DFT results

Calculations on the elementary step Rh(acac)2* + O* → Rh(CH3C(O)CHC(CH2)O)(acac)* + OH* over Rh(100) (acac: acetylacetonate) with rev-vdW-DF2 (remark: this method puts whole depositions too far uphill) yield a ΔrE for separately adsorbed species of -0.41 eV.

Calculations on the reaction CCCHCHCHCO* → CHCHCHCC* + CO* on Ir(100) with r2SCAN+rVV10//rev-vdW-DF2 (remark: not checked against measurements) yield a ΔrE for separately adsorbed species of -1.02 eV.